First-principles data

At the r²SCAN+rVV10 level, W₂SeS₂Te [Cm, no. 8] shows an average distance d_avg from S to the 3 nearest atoms of 2.418 angstrom and an average distance d_avg from Se to the 3 nearest atoms of 2.531 angstrom. According to r²SCAN+rVV10, HfTiS₄ [C2/c, no. 15] has an average distance d_avg from S to the 3 nearest atoms of 2.483 angstrom. At the r2SCAN level, Cs₂Mg₂Au₂SeS₃ [Cm, no. 8] shows an average distance d_avg from S to the 3 nearest atoms of 2.431 angstrom and an average distance d_avg from Se to the 3 nearest atoms of 2.555 angstrom. At the r2SCAN level, Zn₄SeS₃F₄ [P1, no. 1] shows an average distance d_avg from S to the 3 nearest atoms of 2.258 angstrom.